Calculated properties

- Si dangling bond (backed by two O and one Si) with added OH near the interface of SiO2 on Si(001) (model 2), 0.9 Å deep in a-SiO₂, measured from interface 1: DFT (r2SCAN) (remark: one site in one model; the defect moves or rebonds away from this site; the site was built around H, so may be tight; a lower structure may be missing; not checked against measurements) binding energy of OH (positive for bound) referenced to the free OH radical, E_F at the valence-band maximum of Si 3.95 eV, binding energy relative to an isolated OH radical (positive if bound), E_F at the middle of the Si gap 4.33 eV, E_b relative to an isolated OH radical (positive if bound), E_F at the conduction-band minimum of Si 4.71 eV
- regular Si-Si bond with added OH near the interface of SiO2 on Si0.75Ge0.25(001) strained to Si, 1.6 angstroms inside the Si₀.₇₅Ge₀.₂₅ from interface 1: HISS (remark: one site in one model; a lower structure may be missing; its depth differs with its charge; not checked against measurements) OH-radical binding energy (bound if >0), q = 0 before and after binding 2.21 eV, E_b (positive = bound) vs. free OH radical, E_F = E_CBM of Si₀.₇₅Ge₀.₂₅ 2.58 eV
- a Ge dangling bond (backed by three Ge) with added OH near the interface of HfO2 on Ge(001), 0.6 Å into the Ge from interface 2, the lower (001) face of Ge against HfO2: HISS (remark: one site in one model; the site was built around H, so may be tight; a lower structure may be missing; the passivant also bonds to other atoms; a nearby site is lower; a lower state of another sort isn't counted; its depth differs with its charge; not checked against measurements) OH-radical binding energy (bound if >0), q = 0 before and after binding 4.33 eV, binding energy of OH (positive for bound) referenced to the free OH radical, E_F at the valence-band maximum of Ge 4.33 eV, binding energy relative to an isolated OH radical (positive if bound), E_F at the middle of the Ge gap 4.12 eV, E_b relative to an isolated OH radical (positive if bound), E_F at the conduction-band minimum of Ge 3.65 eV
- a Ge dangling bond (backed by three Ge) with added OH near the interface of SiO2 on Ge(001), 1.0 Å into the Ge from interface 2: DFT (r2SCAN) (remark: one site in one model; the site was built around H, so may be tight; a lower structure may be missing; its depth differs with its charge; not checked against measurements) OH-radical binding energy (bound if >0), q = 0 before and after binding 3.62 eV, binding energy of OH (positive for bound) referenced to the free OH radical, E_F at the valence-band maximum of Ge 3.36 eV, binding energy relative to an isolated OH radical (positive if bound), E_F at the middle of the Ge gap 3.22 eV, E_b relative to an isolated OH radical (positive if bound), E_F at the conduction-band minimum of Ge 3.09 eV
- N vacancy with added OH near the interface of Si3N4 on the polar faces of GaN, amorphous Si₃N₄ on GaN(0001) (Ga face), interface no. 1, 1.2 Å from the interface into the Si₃N₄: hybrid DFT (HSE06) (remark: one site in one model; the passivant doesn't stay bonded at the defect; not checked against measurements) OH-radical binding energy (bound if >0), q = +2 before and after binding 7.55 eV, OH-radical binding energy (bound if >0), q = +1 before and after binding 5.39 eV, OH-radical binding energy (bound if >0), q = 0 before and after binding 6.14 eV, binding energy of OH (positive for bound) referenced to the free OH radical, E_F at the valence-band maximum of GaN 6.40 eV, binding energy of OH relative to the free radical (positive = bound), Fermi energy at the GaN gap centre 6.51 eV, E_b (positive = bound) vs. free OH radical, E_F = E_CBM of GaN 5.82 eV